Calculated properties

* InOAt (Pmmn): r²SCAN shifted to the HSE06 gap+SOC refractive index at 589 nm (along a) 2.97, refractive index at 589 nm (along b) 2.19, refractive index at 589 nm (along c) 2.90
* UCe2K3Se6 (C2/m, #12): r²SCAN+rVV10 shifted to the HSE06 gap refractive index at 589 nm (along b) 2.14, refractive index at 589 nm (at 3° from a) 2.15, refractive index at 589 nm (nearly perpendicular to the ab plane) 2.21
* TlCrSnBr6 (P312): r²SCAN+U+rVV10 shifted to the HSE06 gap refractive index at 589 nm (across c) 2.34, refractive index at 589 nm (along c) 2.32
* CsZnBP2O8 (P-1): r²SCAN shifted to the HSE06 gap refractive index at 589 nm (at 31° from c) 1.57, refractive index at 589 nm (at 22° from a) 1.58, refractive index at 589 nm (at 24° from b) 1.59
* CaMn2Cm2Ti2O12 (P1, #1): r²SCAN+U shifted to the HSE06 gap refractive index at 589 nm (at 49° from b) 2.49, refractive index at 589 nm (at 31° from c) 2.51, refractive index at 589 nm (at 42° from b) 2.53
* CrSn(PO4)2 (P21/m): r²SCAN+U shifted to the HSE06 gap refractive index at 589 nm (at 30° from c) 1.74, refractive index at 589 nm (at 28° from a) 1.79, refractive index at 589 nm (along b) 1.82
* AgAuC4N4 (P2/c, #13): r²SCAN shifted to the HSE06 gap refractive index at 589 nm (at 49° from a) 1.68, refractive index at 589 nm (along b) 1.77, refractive index at 589 nm (at 29° from c) 1.89
* UPdCl6 (C2/m, #12): r²SCAN+rVV10 shifted to the HSE06 gap refractive index at 589 nm (perpendicular to the bc plane) 4.20, refractive index at 589 nm (along c) 0.22, refractive index at 589 nm (along b) 2.11
* Tl3UGe2Se6 (C2/m): r²SCAN+rVV10 shifted to the HSE06 gap refractive index at 589 nm (nearly perpendicular to the ab plane) 3.97, refractive index at 589 nm (along b) 4.11, refractive index at 589 nm (at 9° from a) 4.28
* Cr2ScTlO8 (P-3m1, #164): r²SCAN shifted to the HSE06 gap refractive index at 589 nm (across c) 2.16, refractive index at 589 nm (along c) 2.15
* IrNa4SbO6 (C2, #5): r²SCAN shifted to the HSE06 gap refractive index at 589 nm (perpendicular to the ab plane) 1.88, refractive index at 589 nm (along b) 2.06, refractive index at 589 nm (along a) 2.07
* BaHgP2O7 (P-1): r²SCAN shifted to the HSE06 gap refractive index at 589 nm (at 14° from b) 1.75, refractive index at 589 nm (at 18° from c) 1.76, refractive index at 589 nm (at 25° from a) 1.80